DFT results

1. hexagonal Ca₂Os₂I (P6₃/mmc, no. 194), Os-189 Moessbauer spectrometry: r2SCAN+rVV10 quadrupole coupling eQV_zz at the Os site 6.18 mm/s, electric field gradient (EFG) Vzz at osmium nuclei 8.67 ×10²¹ V/m², Os-site field-gradient asymmetry parameter 0.00